formula; symmetry; system; theory; remark; overall ΔE per removed atom [eV]
bulk crystalline PdCl2; Pnnm; etch reaction PdCl2(s) + 2 H2(g) → PdH2(g) + 2 HCl(g); rev-vdW-DF2//r²SCAN+rVV10; only r2SCAN+rVV10 has a lab check's verdict; 3.05
fluorine-terminated m-HfO2(-111) with a F surface density of 18.3 nm⁻²; -; "reaction Hf* + 4 F* + 3 Si(CH3)3(OCH3)(g) → Hf vacancy + HfF(OCH3)3(g) + 3 SiF(CH3)3(g) at a top Hf atom (originally bonded to 6 F; already out on the surface, 6.3 Å from its lattice site), surface: rebuilt, cell area: 1.31 nm²"; rev-vdW-DF2//r²SCAN+rVV10; "r2SCAN+rVV10 missed its lab check on which materials etch; the surface has many rebuilt forms, and lower ones may exist; the surface is metastable, as it has a lower form"; 1.74
bulk CaO; Fm-3m; etch reaction CaO(s) + 2 CH3OH(g) → Ca(OCH3)2(g) + H2O(g); ωB97M-V//r²SCAN+rVV10; only r2SCAN+rVV10 has a lab check's verdict; 2.80
Fe(110) + adatom; -; reaction Fe* + 2 HCl(g) + 2 pyridine(g) → FeCl2(py)2(g) + H2(g) (py = pyridine) at the added Fe atom (originally bonded to 4 Fe), 1.44 nm² supercell; RPBE//r²SCAN+rVV10; not checked against measurements; -1.88
amorphous HfOF2 model; -; reaction Hf* + 4 F* + 3 Zn(C2H5)2(g) → Hf vacancy + HfF(C2H5)3(g) + 3 ZnF(C2H5)(g) at a top Hf atom (originally bonded to 6 F), 1.39 nm² supercell; HSE06-D3(BJ)//r²SCAN+rVV10; "r2SCAN+rVV10 missed its lab check on which materials etch; one site of one small amorphous model"; 6.03
HfF4(100) with one added HfF4 unit; -; reaction Hf* + 4 F* + 4 Zn(C2H5)2(g) → Hf(C2H5)4(g) + 4 ZnF(C2H5)(g) at the added Hf atom (originally bonded to 6 F), 1.52 nm² cell; rev-vdW-DF2//r²SCAN+rVV10; r2SCAN+rVV10 missed its lab check on which materials etch; 6.21
sixfold-coordinated site on ScF3(100); -; reaction Sc* + 3 F* + H(Me2amd)(g) → Sc vacancy + ScF2(Me2amd)(g) + HF(g) (Me2amd = N,N'-dimethylacetamidinate) at a top Sc atom (originally bonded to 6 F), 1.62 nm² supercell; RPBE//r²SCAN+rVV10; "r2SCAN+rVV10 missed its lab check on which materials etch; includes a rearrangement of the surface; the vacancy's form may be peculiar to r2SCAN+rVV10"; 4.29
NiF2(110); -; reaction Ni* + 2 F* + H2(g) → Ni vacancy + NiHF(g) + HF(g) at a top Ni atom (originally bonded to 5 F), 1.20 nm² cell; RPBE//r²SCAN+rVV10; "r2SCAN+rVV10 missed its lab check on which materials etch; a structure isn't fully relaxed"; 3.68